First-principles data

| Formula | System | Functional | Remark | Quadrupole coupling C_Q of ¹⁷O [MHz] |
|---|---|---|---|---|
| amorphous InGaZnO₄ | O atom (bonded to 2 In, 1 Ga and 1 Zn; 3.55 Å from the defect) at an O vacancy holding one H (charge -1; as H on metal; the missing O was bonded to 3 In and 1 Ga; nearest metals In at 2.1 Å, In at 2.3 Å, Ga at 2.4 Å, In at 2.6 Å and Ga at 3.7 Å) | LAK on r2SCAN geometries | such values missed their lab check; a learned potential made the glass; metals trap two of the electrons, and in HSE06 such forms are almost never as stable as charge +1; the sign means little, as η is near 1 | 3.66 |